First-principles data

Crystal	Symmetry	Method	ρ<sub>ph</sub>(300 K) along the most conductive axis [μΩ cm]	Resistivity anisotropy ρ<sub>max</sub>/ρ<sub>min</sub>	r2SCAN electron-phonon resistivity at 77 K in the Ziman approximation [μΩ cm]	Phonon-limited (1/ρ)(dρ/dT) at T = 300 K from r2SCAN [% per K]	r2SCAN Drude scattering time τ at 300 K [fs]	r2SCAN plasma frequency [eV]
tetragonal Li<sub>2</sub>AgAl<sub>5</sub>	P4/mmm	DFT (r2SCAN)	5.15	3.82	0.72	0.395	13.2	7.38